DFT results

With PBEsol, we obtain for LaPt3B (No. 221) (under 4 GPa) a density of states within about 0.2 eV of the Fermi level of 0.740 states/eV per atom.
Calculations on SnGeSi (P3m1) (-3% uniaxial strain along [11-20]) with r2SCAN yield a density of states within about 0.2 eV of the Fermi level of 0.026 states/eV per atom, an energy relative to the unstrained cell of 8.304 meV/atom and a uniaxial stress, positive in tension of -3.512 GPa.
Calculations on WVN2 (No. 25) (constrained to the NbVN2 lattice) with r2SCAN yield a density of states within about 0.2 eV of the Fermi level of 0.506 states/eV per atom and a mean Fermi velocity of 3.789 10⁵ m/s.
Calculations on LiMgGa2Ge2 (P3m1) (+2.25% shear strain between [0001] and [1-100]) with AM05 yield a density of states within about 0.2 eV of the Fermi level of 0.290 states/eV per atom, an energy relative to the unstrained cell of 0.842 meV/atom and a shear stress of 0.662 GPa.